Simulation summary

Crystal; System; Functional; Remark; Result
a-SiO2 with a surface OH coverage of 4.1 per nm²; "reaction [C4H7O2]* + Ru(tmm)(CO)3 → [C4H7O2]Ru(tmm)(CO)2* + CO (Ru(tmm)(CO)3 = tricarbonyl(trimethylenemethane)ruthenium) at a full inhibitor layer of butanoic acid (bound by nPrCOOH + OH* → C4H7O2* + H2O; 3.4 per nm²), simulation cell cross-section 1.45 nm²"; optB88-vdW//r²SCAN+rVV10; "not checked against measurements; an unconfirmed saddle; one patch of a glass that a learned potential made; the slab has a lower form"; "apparent barrier (transition state vs. separated reactants) 1.00 eV; activation barrier relative to the adsorbed state 1.94 eV"
amorphous Al2O3 with 7.2 OH per nm²; "reaction O-H* + MoO2Cl2 → O-MoO2Cl* + HCl at a full inhibitor layer of iodoethane (bound by EtI + H* → C2H5* + HI; 4.5 per nm²), 1.11 nm² cell"; ωB97M-V//r²SCAN+rVV10; "not checked against measurements; a higher saddle may lie on the way; an unconfirmed saddle; one patch of a glass that a learned potential made; the slab has a lower form"; "apparent barrier (transition state vs. separated reactants) -0.52 eV; activation barrier relative to the adsorbed state 0.55 eV"
amorphous Si3N4 with 4.3×10¹⁴ cm⁻² NH2 and 4.3×10¹⁴ cm⁻² NH; "reaction N-H* + Ru(tmm)(CO)3 → N-Ru(CO)3(tmm·H)* (Ru(tmm)(CO)3 = tricarbonyl(trimethylenemethane)ruthenium) at a full inhibitor layer of butyltrihydroxysilane (bound by Si(nBu)(OH)3 + NH2* → SiC4H11O3* + NH3; 3.4 per nm²), simulation cell cross-section 1.16 nm²"; optB88-vdW//r²SCAN+rVV10; "not checked against measurements; from a constrained structure, not a true saddle; its edge-sharing tetrahedra may be unusually reactive; one patch of a glass that a learned potential made; the slab has a lower form"; "apparent barrier (transition state vs. separated reactants) 3.76 eV; activation barrier relative to the adsorbed state 4.48 eV; shift of the transition-state energy by the inhibitor, inhibited less uninhibited surface, each at its best site 3.63 eV"
bare Ru(0001); "reaction Ru(chd)(CO)3 → Ru(chd)(CO)2* + CO* (Ru(chd)(CO)3 = tricarbonyl(1,3-cyclohexadiene)ruthenium) at a full inhibitor layer of acetic acid (bound by AcOH → C2H3O2* + ½ H2; 7.6 per nm²), 1.57 nm² cell"; r²SCAN+rVV10; "not checked against measurements; a surface atom is drawn up, over an unknown barrier; the inhibitors move aside, over an unknown barrier; the top may be a constrained point on the way into the layer"; "apparent barrier (transition state vs. separated reactants) 3.84 eV; shift of the transition-state energy by the inhibitor, inhibited less uninhibited surface, each at its best site 7.90 eV"
clean W(110) surface; "reaction [C4H10N]* + MoCl5 → Cl* + [C4H10N]MoCl4* at a full inhibitor layer of butylamine (bound by BuNH2 → C4H10N* + ½ H2; 6.1 per nm²), less one molecule per cell,, simulation cell cross-section 1.48 nm²"; r²SCAN+rVV10; "not checked against measurements; the top may be a constrained point on the way into the layer"; apparent barrier (transition state vs. separated reactants) -1.22 eV
a-HfO2 with a surface OH coverage of 6.7 per nm²; "reaction O-H* + HfCp2Cl2 → O-Hf(C5H5)Cl2* + CpH (HfCp2Cl2 = dichlorobis(cyclopentadienyl)hafnium) at a full inhibitor layer of bis(dimethylamino)dimethylsilane (bound by SiMe2(NMe2)2 + H* → SiC4H12N* + C2H7N; 1.7 per nm²), simulation cell cross-section 1.19 nm²"; HSE06-D3(BJ)//r²SCAN+rVV10; "not checked against measurements; from a constrained structure, not a true saddle; one patch of a glass that a learned potential made"; "apparent barrier (transition state vs. separated reactants) 1.78 eV; activation barrier relative to the adsorbed state 2.63 eV; shift of the transition-state energy by the inhibitor, inhibited less uninhibited surface, each at its best site 2.62 eV"